{"formula": "hcp Ni(0001)", "sg": "P6₃/mmc, no. 194", "case": "10.2 Å thin film", "xc": "PBE", "surface formation energy [J m⁻²]": 1.84, "observed": "Ni (Fm-3m): mean surface energy 1.9 J/m² (at high temperature, weighted wire creep)"}
{"formula": "NaYBi", "sg": "I4/mmm", "case": "(100) surface, 9.6 Å film", "xc": "PBEsol", "surface formation energy [J m⁻²]": 0.65}
{"formula": "Co₃NiB₂(110)", "sg": "Fmm2, no. 42", "case": "5.4 Å thin film", "xc": "SevenNet-0 (machine-learned potential)", "surface formation energy [J m⁻²]": 2.20}
{"formula": "Ta₅As₄(110)", "sg": "I4/m, no. 87", "case": "6.9 Å thin film", "xc": "r²SCAN", "remark": "doubtful: it includes the strain energy of another functional's geometry", "surface formation energy [J m⁻²]": 1.07}
{"formula": "hcp Co(0001)", "sg": "P6₃/mmc, no. 194", "case": "13.9 Å thin film", "xc": "MEAM (force field)", "surface formation energy [J m⁻²]": 2.10, "observed": "Co (β (HCP), P63/mmc): mean surface energy 2.1 J/m²"}
{"formula": "MnFe(110)", "sg": "Pm3̄m, no. 221", "case": "3.9 Å thin film", "xc": "MEAM (force field)", "surface formation energy [J m⁻²]": 1.72}
{"formula": "L10 PtFe", "sg": "P4/mmm", "case": "(110) surface, 3.8 Å film", "xc": "AM05", "remark": "doubtful: it includes the strain energy of another functional's geometry", "surface formation energy [J m⁻²]": 2.64}
{"formula": "rutile GeO₂(100)", "sg": "P4₂/mnm, no. 136", "case": "4.4 Å thin film", "xc": "RPBE", "remark": "doubtful: it includes the strain energy of another functional's geometry", "surface formation energy [J m⁻²]": 0.40}
{"formula": "MgTa2O6", "sg": "P42/mnm", "case": "(100) surface, 9.5 Å film", "xc": "PBEsol", "surface formation energy [J m⁻²]": 1.20}
{"formula": "SiC(112̄0)", "sg": "R3̄m, no. 166", "case": "9.2 Å thin film", "xc": "PBEsol", "remark": "doubtful: it includes the strain energy of another functional's geometry", "surface formation energy [J m⁻²]": 2.61, "observed": "SiC (phase not stated): mean surface energy 2.8 J/m² (ceramic)"}
{"formula": "B2 IrAl(110)", "case": "19.0 Å thin film", "xc": "PBEsol", "surface formation energy [J m⁻²]": 2.00}
{"formula": "ZrPtSi(010)", "sg": "Pnma, no. 62", "case": "7.8 Å thin film", "xc": "SCAN", "remark": "doubtful: it includes the strain energy of another functional's geometry", "surface formation energy [J m⁻²]": 2.50}
{"formula": "NaLuO₂(001)", "sg": "I4₁/amd, no. 141", "case": "10.1 Å thin film", "xc": "MACE-MPA-0+D3(BJ) (machine-learned potential)", "surface formation energy [J m⁻²]": 1.26}
{"formula": "TiW₂(100)", "sg": "Fmmm, no. 69", "case": "7.8 Å thin film", "xc": "EAM (force field)", "surface formation energy [J m⁻²]": 2.46}
{"formula": "Ga2AlP3", "sg": "P3m1", "case": "(11-20) surface, 3.9 Å film", "xc": "PET-MAD-S 1.6 (machine-learned potential)", "surface formation energy [J m⁻²]": 0.75}
{"formula": "SrAg₂Sn₂(100)", "sg": "I4/mmm, no. 139", "case": "9.2 Å thin film", "xc": "vdW-DF2", "surface formation energy [J m⁻²]": 0.57}
{"formula": "AuIn2", "sg": "Fm-3m", "case": "(110) surface, 11.5 Å film", "xc": "PBEsol", "surface formation energy [J m⁻²]": 0.74}
{"formula": "NaBiSeTe(112̄0)", "sg": "R3m, no. 160", "case": "8.7 Å thin film", "xc": "SevenNet-0 (machine-learned potential)", "surface formation energy [J m⁻²]": 0.25}
{"formula": "GeSn2N4", "sg": "P21/m", "case": "(010) surface, 6.6 Å film", "xc": "r²SCAN", "surface formation energy [J m⁻²]": 1.75}
{"formula": "Ta₂NbC₃(100)", "sg": "C2/m, no. 12", "case": "20.0 Å thin film", "xc": "PET-OMat-S (machine-learned potential)", "surface formation energy [J m⁻²]": 1.20}
{"formula": "Mg6SiGe2", "sg": "Immm", "case": "(001) surface, 13.5 Å film", "xc": "PBEsol", "surface formation energy [J m⁻²]": 0.86}
{"formula": "Ag₃O₄(010)", "sg": "P2₁/c, no. 14", "case": "9.2 Å thin film", "xc": "PBE", "remark": "doubtful: it includes the strain energy of another functional's geometry", "surface formation energy [J m⁻²]": 0.88}
{"formula": "rock salt LaP(001)", "case": "15.1 Å thin film", "xc": "PBE", "surface formation energy [J m⁻²]": 0.59}
{"formula": "MgZnSSe(112̄0)", "sg": "P3m1, no. 156", "case": "6.1 Å thin film", "xc": "PBE", "surface formation energy [J m⁻²]": 0.43}